Calculated properties

r2SCAN ΔSCF on r2SCAN+rVV10 geometries run on bare W(110) slab, N atom (bonded to 2 C and Zr, and to W of the surface; one of 3 alike) of intact adsorbed Zr(NMe2)4, 0.88 nm⁻² coverage (remark: its lab check passed, but had no case like this; at best metastable, as a reacted form is lower) finished: core-level N 1s binding energy (from the Fermi level, calibrated to one measured line) = 398.64 eV
RPBE ΔSCF on r2SCAN+rVV10 geometries run on bare TiN(100), N atom (in C9H17N2Zr; bonded to 2 C and Zr, and to Ti of the surface; one of 2 alike) of the adsorbed product of the step ZrCp(NMe2)3 → Zr(C5H5)(NMe2)2* + NMe2*, coverage 0.86 per nm² (remark: its lab check passed, but had no case like this; the program warned about the relaxation's electronic state; the product may have lower forms) finished: core-level N 1s binding energy (from the Fermi level, calibrated to one measured line) = 398.95 eV, core-level N 1s binding-energy shift (relative to the substrate's own line) = 1.73 eV
PBEsol ΔSCF on r2SCAN+rVV10 geometries run on α-cristobalite SiO2(101) with 4.9 single silanols per nm², N atom (in C8H20HfN2; bonded to 2 C and Hf; one of 2 alike) of the adsorbed product of the step O-Hf(NEt2)3* + H → O-Hf(NEt2)2* + HNEt2 (earlier: Hf(NEt2)4 binds at O-H and loses NEt2 as HNEt2), coverage 0.61 per nm² (remark: its lab check passed, but had no case like this; the product may have lower forms) finished: core-level N 1s binding energy (from the vacuum level of the adsorbate-free surface, calibrated to one measured line) = 402.79 eV
PBEsol ΔSCF on r2SCAN+rVV10 geometries run on bare 4H-SiC(11-20), N atom (bonded to 2 C and Hf) of intact adsorbed Hf(NMe2)4, 0.93 nm⁻² coverage (remark: its lab check passed, but had no case like this; partly dissociated, with a bond stretched by over 18%) finished: core-level N 1s binding energy (from the vacuum level of the adsorbate-free surface, calibrated to one measured line) = 404.54 eV
HSE06 ΔSCF on r2SCAN+rVV10 geometries run on (0001) face of beta-Si3N4 bearing 6.0 NH2 and 6.0 NH species per square nanometre, N atom (in C4H12N2Si; bonded to 2 C and Si; accepting an H bond from N; one of 2 alike) of the adsorbed product of the step N-SiH(NMe2)2* + H → N-Si(NMe2)2* + H2 (earlier: SiH(NMe2)3 binds at N-H and loses NMe2 as HNMe2), 0.67 nm⁻² coverage (remark: its lab check passed, but had no case like this; the product may have lower forms) finished: core-level N 1s binding energy (from the vacuum level of the adsorbate-free surface, calibrated to one measured line) = 402.71 eV, core-level N 1s binding-energy shift (relative to the substrate's own line) = 2.28 eV
PBEsol ΔSCF on r2SCAN+rVV10 geometries run on amorphous HfO2 with 6.7 F atoms/nm², N atom (bonded to H and 2 Si, and to Hf of the surface) of intact adsorbed SiMe3(NHSiMe3), 0.84 nm⁻² coverage (remark: its lab check passed, but had no case like this; one small patch, and a learned potential made the glass; the surface is metastable, as it has a lower form) finished: core-level N 1s binding energy (from the vacuum level of the adsorbate-free surface, calibrated to one measured line) = 404.05 eV
HSE06 ΔSCF on r2SCAN+rVV10 geometries run on hydroxylated hexagonal La2O3(0001), with 10.0 OH per nm², N atom (in C4H13HfN2O; bonded to 2 C and Hf; accepting an H bond from O; one of 2 alike) of the adsorbed product of the step O-Hf(NMe2)3* + H2O → O-Hf(NMe2)2(OH)* + HNMe2 (earlier: Hf(NMe2)4 binds at O-H and loses NMe2 as HNMe2), coverage 0.83 per nm² (remark: its lab check passed, but had no case like this; one of several forms of this termination; the surface is metastable, as it has a lower form; the product may have lower forms; a little less sure, as it converged slowly) finished: core-level N 1s binding energy (from the vacuum level of the adsorbate-free surface, calibrated to one measured line) = 400.98 eV
PBEsol ΔSCF on r2SCAN+rVV10 geometries run on uncovered (111) face of In2O3 in its bixbyite form, N atom (bonded to 2 C and Hf, and to In of the surface; one of 2 alike) of intact adsorbed HfCp(NMe2)3, 0.56 nm⁻² coverage (remark: its lab check passed, but had no case like this; at best metastable, as a reacted form is lower) finished: core-level N 1s binding energy (from the vacuum level of the adsorbate-free surface, calibrated to one measured line) = 403.90 eV
HSE06 ΔSCF on r2SCAN+rVV10 geometries run on Si0.5Ge0.5(100)-(2×1):H with one H per dimer atom, N atom (in C6H18N3Sn; bonded to 2 C and Sn; one of 3 alike) of the adsorbed product of the step Si-H* + Sn(NMe2)4 → Si-Sn(NMe2)3* + HNMe2, 0.82 nm⁻² coverage (remark: its lab check passed, but had no case like this; one random arrangement of the alloy; the product may have lower forms) finished: core-level N 1s binding energy (from the vacuum level of the adsorbate-free surface, calibrated to one measured line) = 402.05 eV
RPBE ΔSCF on r2SCAN+rVV10 geometries run on TaN(100) (cubic, clean, distorted), surface N atom (bonded to 4 Ta, and to Hf of the adsorbate; 0.2 Å above the adsorbate-free surface's top heavy atom) beside intact adsorbed Hf(NMe2)4, 0.65 nm⁻² coverage (remark: its lab check passed, but had no case like this; the thin slab distorts; the surface is metastable, as it has a lower form; the slab is probably too thin, so it may be 0.4 eV off) finished: core-level N 1s binding energy (from the Fermi level, calibrated to one measured line) = 397.79 eV, core-level N 1s binding-energy shift (relative to the substrate's own line) = -0.66 eV
RPBE ΔSCF on r2SCAN+rVV10 geometries run on Mo(110) surface with a 1/2 ML (2×1) oxygen overlayer in threefold sites, N atom (in C9H24HfN3; bonded to 2 C and Hf, and to Mo of the surface) of reacted Hf(NEtMe)4 (split into C9H24HfN3 (on Mo and O) and C3H8N (on Mo)), 0.55 nm⁻² coverage (remark: its lab check passed, but had no case like this; other products may be lower) finished: core-level N 1s binding energy (from the Fermi level, calibrated to one measured line) = 398.13 eV
r2SCAN ΔSCF on r2SCAN+rVV10 geometries run on hydroxylated monoclinic ZrO2(-111), with 4.5 bridging OH per nm², N atom (bonded to 2 H and N; donating an H bond to O) of intact adsorbed N2H4, coverage 0.75 per nm² (remark: its lab check passed, but had no case like this) finished: core-level N 1s binding energy (from the vacuum level of the adsorbate-free surface, calibrated to one measured line) = 404.97 eV
PBEsol ΔSCF on r2SCAN+rVV10 geometries run on silicon (100) surface in the 2×1 reconstruction with one hydrogen atom bonded to each dimer atom, N atom (in NO; bonded to O, and to 2 Si of the surface) of reacted NO (inserted into a surface Si-Si bond), 0.85 nm⁻² coverage (remark: its lab check passed, but had no case like this; other products may be lower; less sure, as electrons probably drifted into a level that the hole pulls down) finished: core-level N 1s binding energy (from the vacuum level of the adsorbate-free surface, calibrated to one measured line) = 403.84 eV
RPBE ΔSCF on r2SCAN+rVV10 geometries run on bare (010) surface of NiSi (space group Pnma, b < a and b < c), N atom (bonded to 2 C and Hf) of intact adsorbed Hf(NEtMe)4, 0.44 nm⁻² coverage (remark: its lab check passed, but had no case like this; the thin slab distorts; the surface is metastable, as it has a lower form; a charge-transfer final state, so the main line may lie higher) finished: core-level N 1s binding energy (from the Fermi level, calibrated to one measured line) = 398.60 eV